Simulation summary

When orthorhombic Ru6Ag6CuNi3 [Fmm2] is calculated with r2SCAN meta-GGA, the formation energy is 0.43 eV/atom. We ran r2SCAN meta-GGA on rhombohedral Cr3Fe3Ge2 [R32] (remark: doubtful: it includes the strain energy of another functional's geometry) and found that its formation energy is 0.25 eV/atom. We ran vdW-DF-cx on trigonal Hf3S5Te [P3m1] (remark: doubtful: it includes the strain energy of another functional's geometry) and found that its formation energy is -1.62 eV/atom. We ran BEEF-vdW on rhombohedral Sn4WSe10 [R3m] (remark: doubtful: it includes the strain energy of another functional's geometry) and found that its formation energy is -0.08 eV/atom. When triclinic C5H6N2O5 [P-1] is calculated with PBEsol+D3 (remark: doubtful: it includes the strain energy of another functional's geometry), the formation energy is -0.85 eV/atom. We ran DFT-LDA on trigonal TaSn3S8 [P-3m1] (remark: doubtful: it includes the strain energy of another functional's geometry) and found that its formation energy is -0.66 eV/atom. When rhombohedral ZnB2GeO6 [R-3] is calculated with MACE-MPA-0 (machine-learned potential), the formation energy is -2.12 eV/atom. We ran DFT (PBEsol) on orthorhombic Cu2GeSe2Te [Imm2] and found that its formation energy is -0.17 eV/atom.